Simulation summary

clean (10-10) facet of wurtzite-structure ZnO, reaction ZnCl2(en)* + 2 H* (on O) → Zn vacancy holding 2 H + ZnCl2(en)(g) (en = ethylenediamine) at a top Zn atom (originally bonded to 3 O), simulation cell with a 1.34 nm² cross-section parallel to the surface
functional: rev-vdW-DF2//r2SCAN+rVV10
remark: not checked against measurements; a state may be metastable
desorption energy of the etching product: 3.01 eV

a-InGaZnO (In:Ga:Zn = 3:1:1), O atom (bonded to 2 In and 2 Zn; 3.87 Å from the defect) at interstitial H (charge -1; as a hydroxyl; nearest metals In at 2.5 Å, Zn at 2.7 Å, In at 2.7 Å, In at 2.8 Å and Zn at 3.1 Å)
functional: LAK on r2SCAN geometries
remark: such values missed their lab check; a learned potential made the glass; it may ionize in a larger cell; metals trap two of the electrons, and in HSE06 such forms are almost never as stable as charge +1
¹⁷O quadrupole coupling constant (C_Q): 2.50 MHz

clean TiN(100), reaction RuCp2 → C10H9Ru* + H* (by C-H scission, on the surface's metal atoms; RuCp2 = bis(cyclopentadienyl)ruthenium) at a full inhibitor layer of bis(dimethylamino)dimethylsilane (bound by SiMe2(NMe2)2 → SiC4H12N* + C2H6N*; 1.1 per nm²), less one molecule per cell,, lateral cell area 1.78 nm², under 10 Pa of gas
functional: transition-state theory on optB88-vdW//r2SCAN+rVV10
remark: not checked against measurements; an unconfirmed saddle; other bonds change too; with estimated vibrations
log10 of the backward rate constant (s⁻¹) at 250 °C: 9.6

shandite-type Rh3Pb2Se2, relaxed using the r2SCAN functional
functional: HSE
vF (Fermi-surface average): 4.74 ×10⁵ m/s

interstitial C at the asymmetric 35.4° grain boundary (1 -4 1)/(-11 -4 5) (Σ27) in bcc Mo, site ranked 14 of 67 from the most stable by a learned potential, 0.79 solute atoms per nm²
functional: r²SCAN
shortest C-Mo contact: 2.03 Å
Bader charge of the C solute: -1.47 e
V_Voronoi(C solute): 10.6 Å³

gaseous AlHF2, name: difluorohydridoaluminium
functional: ωB97M-V//ωB97X-D3(BJ)
vertical ionization energy: 13.24 eV
adiabatic IE: 11.96 eV

gaseous ScH(vinyl)2⁺, doublet, rearranged, cation of: hydridodivinylscandium
functional: ωB97X-D3(BJ)
closest Sc-H distance: 1.767 Å

amorphous In-Ga-Zn oxide (In:Ga:Zn = 1:3:2), O atom (bonded to 1 Ga and 2 Zn; to 2 Ga and 2 Zn without the defect; 2.68 Å from the defect) at interstitial H (charge -1; as H on metal; nearest metals Zn at 1.8 Å, In at 1.8 Å, Ga at 2.6 Å, Zn at 2.9 Å and Zn at 3.0 Å)
functional: HSE06 on r2SCAN geometries
remark: such values missed their lab check; a learned potential made the glass; usually not the lowest form at this charge
¹⁷O quadrupole coupling constant (C_Q): 4.04 MHz

GaAs (space group F-43m), in biaxial tension in (111), equal strains in the plane, free along its normal
functional: r²SCAN
d(Ga–As) of the most stretched bond at biaxial strain ε = 22%: 2.890 Å
d(Ga–As) of the most stretched bond at biaxial strain ε = 24%: 2.932 Å

w-LiI with a 180° domain wall on (11-20), armchair inversion domain boundary, +3% biaxial strain perpendicular to the c axis
functional: r2SCAN+rVV10
remark: this method missed its lab check
interfacial expansion normal to the DW: 7 pm

protonolysis reaction WOCl4(g) + CH3OH(g) → WO(CH3O)Cl3(g) + HCl(g)
functional: CCSD(T)//ωB97X-D3(BJ)
remark: the same calculation in ωB97M-V missed its lab check on activation energies; its basis overbinds saddles with such heavy atoms, so the barrier is probably too low
H(TS) − H(separated reactants) at 298 K on the singlet (S = 0) surface: -9.4 kJ/mol

bare W(110), reaction HfCp2Me2 → Hf(C5H5)2Me* + Me* (HfCp2Me2 = bis(cyclopentadienyl)dimethylhafnium) at a full inhibitor layer of 3-hexyne (bound by hexyne → C6H9* + ½ H2; 3.4 per nm²), 1.48 nm² cell, gas at 10 Pa
functional: transition-state theory on rev-vdW-DF2//r2SCAN+rVV10
remark: not checked against measurements; with estimated vibrations
Arrhenius activation energy referenced to the adsorbed state at 250 °C: 2.84 eV
log10 of the first-order rate constant for reaction of the adsorbed species, in s⁻¹, at 250 °C: -17.4
log10 of the reaction probability at 250 °C: -31.3

oxygen interstitial (O_i) in amorphous Ga-Zn oxide with Ga:Zn = 5:1, site that forms a peroxide in charge state 0, with O–Ga bond lengths of 1.94 and 2.03 Å for one O and 1.91 and 2.08 Å for the other, EF at the CBM, referenced to ½O2
functional: HISS
remark: a learned potential made the glass; not checked against measurements, and a related check on crystals missed; a single hole may be bound too weakly; one site in one model; a lower form of another sort isn't counted
ΔEf (charge -1): -0.51 eV

SiH(NMe2)3 adsorbed on Si(100)-(2×1), with one H on each dimer atom, associative (non-dissociative) adsorption at 0.85 nm⁻²
functional: r2SCAN+rVV10
adsorbate net charge from Bader analysis: -0.01 e
VL shift upon adsorption: 0.01 eV

gas-phase dissociative electron attachment e⁻ + Me2O → CH2OMe⁻ (rearranged) + H, parent molecule: dimethyl ether
functional: ωB97M-V//ωB97X-D3(BJ)
remark: not checked against measurements
thermodynamic energy threshold E_thr at 0 K: 2.28 eV

the aqueous oxidation of the Ge-Si bond of GeH-Si at a corner of a ten-atom cage cut from silicon and capped with H, as on a (111) face, with Si elsewhere (a cluster model of SiGe) by peracetic acid, 3 further explicit waters, etchant at 1 mol/L, multistep oxidation
functional: r2SCAN-D4/SMD//B3LYP-D4
remark: this method missed its lab check; the change with temperature is unreliable; ωB97M-V's barriers for Ge and SiGe are far above those from measured etch rates
log10 k (Eyring, per bond, k in s⁻¹, 80 °C, 1 M etchant): -1.1